LaYO3 in P-3m1 | HSE06@PBE | computed smallest direct gap 5.718 eV